Simulation summary

According to rev-vdW-DF2, Ti<sub>2</sub>S<sub>3</sub>Se (space group P3m1) has a density of states within about 0.2 eV of the Fermi level of 0.214 states/eV per atom.
According to r2SCAN+rVV10, VSnS<sub>4</sub> (space group P-3m1) (remark: doubtful) has a density of states within about 0.2 eV of the Fermi level of 0.303 states/eV per atom and a spin polarisation near the Fermi level of 91.81 %.